DFT results

| Formula | System | Functional | Remark | ¹¹⁵In NMR quadrupolar coupling parameter C_Q [MHz] | Asymmetry parameter η of the electric field gradient tensor |
|---|---|---|---|---|---|
| am-InGaZnO4 | In atom (bonded to 5 O; to 6 O without the defect; 2.61 Å from the defect) at an O vacancy holding one H (charge +1; as H on metal; the missing O was bonded to 3 In and 1 Ga; nearest metals Ga at 1.9 Å, In at 2.2 Å, In at 2.4 Å, In at 2.6 Å and Ga at 3.6 Å) | DFT-r2SCAN | such values missed their lab check, which had only other elements; a learned potential made the glass; the sign means little, as η is near 1 | 169 | 0.97 |